DFT results

When SnSi3C4 in P-43m (-0.8% uniaxial strain along [111]) is calculated with GFN1-xTB (tight binding), the V/N is 11.6 Å³ per atom. We ran GGA-PBE on orthorhombic AgMo2Pt in Pmm2 (under uniaxial strain of -2% in the [001] direction) and found that its a-axis length is 2.760 Å, its b lattice parameter is 4.583 Å, its cell parameter along the c axis is 4.953 Å, its ρ_calc is 13.12 g/cc, its mean nearest-neighbor separation is 2.755 Å and its minimum first-shell coordination distance d_min of Pt is 2.760 Å. We ran GGA-PBEsol on trigonal ordered ZnS0.5Se0.5 in P3m1 (under uniaxial strain of +1.5% in the [11-20] direction) and found that its V/N is 20.9 Å³ per atom. When orthorhombic AsGaInSb in Pmm2 (under biaxial strain of -0.75% in the (001) plane) is calculated with GGA-PBEsol, the maximum distance from As to its first-shell neighbors is 2.633 Å and the relative change in the (001) interplanar spacing is 0.769 %. When monoclinic CO4Si in P2 is calculated with PBEsol+D3(BJ), the mh* (harmonic average over directions) is 3.944 m_0. We ran r2SCAN+D3(BJ) on monoclinic Sc6Se2Te7 in C2/m and found that its heat of formation is -1.51 eV per atom. We ran PET-OMAD-S (machine-learned potential) on trigonal GePdSi in P31m and found that its lowest optical phonon frequency at Γ (imaginary shown as negative) is 67.36 cm^-1. We ran MACE-MPA-0 (machine-learned potential) on trigonal Ba3Nb2O9Zr in P-3m1 and found that its second-order elastic constant C44 is 82.64 GPa. When tetragonal GeLi2PbS4 in I-4 is calculated with GGA-PBEsol, the V/N is 23.5 Å³ per atom. We ran GGA-PBE on tetragonal Ba2O6SnZr in P4/mmm and found that its ρ_calc is 6.500 g/cc, its mean nearest-neighbor separation is 2.270 Å, its a-axis length is 5.927 Å, its cell parameter along the c axis is 4.222 Å and its mean distance d_avg of the 5 nearest atoms from the Sn site is 2.094 Å. We ran PBE+U on rhombohedral AlBi2O6Ti in R3 and found that its density of electronic states g(E) within roughly 0.2 eV on either side of the Fermi level is 0.327 states/eV per atom. We ran WC on tetragonal AuCoLa2Sb4 in P-4m2 (under biaxial strain of +1.5% in the (001) plane) and found that its density of electronic states g(E) within roughly 0.2 eV on either side of the Fermi level is 0.662 states/eV per atom, its spin polarization ratio near the Fermi energy is -42.28 % and its largest single-site spin moment (m_max) is 1.443 Bohr magnetons. We ran PET-OMat-S (machine-learned potential) on orthorhombic S4SnTi in Cmmm and found that its V/N is 21.9 Å³ per atom. When hexagonal CPTiW in P-6m2 (under uniaxial strain of +1% in the [0001] direction) is calculated with optB86b-vdW, the density of electronic states g(E) within roughly 0.2 eV on either side of the Fermi level is 0.405 states/eV per atom, the E(ε) − E(0) is 0.963 meV per atom and the longitudinal stress in uniaxial tension (+) or compression (−) is 2.503 GPa. We ran DFT-LDA on cubic BaTiO3 in Pm-3m (+1% biaxial strain in the (001) plane) and found that its theoretical band-gap energy is 1.71 eV. In the lab, unstrained BaTiO3 (Pm-3m) shows a band gap of 3.41 eV (thermal gap from high-temperature equilibrium conductivity (above 600 C), conductivity minimum vs PO2). When orthorhombic O4ScTa in Cmmm is calculated with LAK, the V/N is 12.1 Å³ per atom. When a sheet of Ge2TeS2Se is calculated with HSE, the theoretical band-gap energy is 0.00 eV. We ran SevenNet-0 (machine-learned potential) on monoclinic CuTi in C2/m and found that its bulk modulus is 116 GPa. When cubic La3Ni20P6 in Fm-3m is calculated with GGA-PBE, the V/N is 12.9 Å³ per atom. We ran GGA-PBEsol on orthorhombic CdMnTe2 in Pmmm and found that its a-axis length is 4.109 Å, its b lattice parameter is 4.134 Å, its cell parameter along the c axis is 5.872 Å, its ρ_calc is 7.035 g/cc and its mean nearest-neighbor separation is 2.914 Å. We ran r²SCAN on TiSiO4 in I-4 and found that its theoretical band-gap energy is 4.43 eV. We ran SevenNet-0 (machine-learned potential) on monoclinic Al9Co2 in P21/c and found that its V/N is 15.0 Å³ per atom. We ran GGA-PBEsol on monoclinic LiMnSeTe in Cm (under uniaxial strain of -1.5% in the [100] direction) and found that its V/N is 24.0 Å³ per atom. When trigonal CSi in P3m1 (4.5 GPa) is calculated with GGA-PBE, the a-axis length is 3.074 Å, the cell parameter along the c axis is 12.57 Å, the ρ_calc is 3.236 g/cc and the mean nearest-neighbor separation is 1.882 Å. In experiments on CSi (4H, P63mc) at ambient pressure, the density is 3.208 g/cm³ (288 K). When orthorhombic Al2Mo3Nb3 in Pmm2 is calculated with GGA-PBE, the heat of formation is -0.22 eV per atom. We ran PBE+D3(BJ) on orthorhombic AsGaInP in Pmm2 and found that its theoretical Eg (direct) is 0.339 eV. When Zr3CN2 in C2/m is calculated with r²SCAN, the ρ_calc is 6.994 g/cc, the mean nearest-neighbor separation is 2.295 Å, the a-axis length is 10.36 Å, the b lattice parameter is 4.622 Å, the cell parameter along the c axis is 6.558 Å and the angle between the a and c axes of the conventional cell is 108.4 °. When anatase O2Ti is calculated with GGA-PBE, the theoretical Eg (direct) is 2.389 eV. As measured, it has a smallest direct gap of 3.5 eV (anatase). We ran GGA-PBEsol on Sr2ZrNbO6 in P4/mmm and found that its ρ_calc is 5.581 g/cc, its mean nearest-neighbor separation is 2.193 Å, its a-axis length is 4.074 Å, its cell parameter along the c axis is 8.165 Å and its mean distance d_avg of the 6 nearest atoms from the Nb site is 2.024 Å. We ran GGA-PBEsol on Ga5As2Sb3 in R3m (+2% biaxial strain in the (0001) plane) and found that its E(ε) − E(0) is 7.513 meV per atom and its mean in-plane stress σ∥ (positive = tensile) is 2.314 GPa. When trigonal LaO3Y in P3m1 (10 GPa) is calculated with r²SCAN, the theoretical band-gap energy is 4.57 eV. When orthorhombic AlN4ScY2 in Pmm2 is calculated with PET-OMAD-S (machine-learned potential), the heat of formation is -1.56 eV per atom.